Computed values

MACE-MPA-0 (machine-learned potential) predicts that AlInC3N6 (R3c) has a lowest Γ-point phonon frequency excluding acoustic modes (imaginary reported as negative) of 73.88 cm⁻¹.